First-principles data

At the harmonic transition-state theory on RPBE//rev-vdW-DF2 level, splitting of chemisorbed SiH3I into adsorbed SiH3 and an iodine adatom on Si-terminated WSi2(112) with the tetragonal structure (remark: the reactant is unbound in this method, so this means little) shows a log10 k_fwd (s⁻¹) at 200 °C of 9.8, a log10 k_fwd (s⁻¹) at 300 °C of 10.1 and a log10 k_fwd (s⁻¹) at 400 °C of 10.4.